Computed values

crystal; functional; shortest bond from adsorbate Co to surface Si [Å]; shortest bond from adsorbate Co to surface Co [Å]; shortest bond from adsorbate N to surface Si [Å]; shortest bond from adsorbate O to surface Si [Å]; Co-C bond length within the adsorbate [Å]; C-O bond length within the adsorbate [Å]
Co(CO)(NO) on the Co/Si-terminated (110) surface of CoSi2; rev-vdW-DF2; 2.30; 2.68; 1.78; 1.70; 1.75; 1.15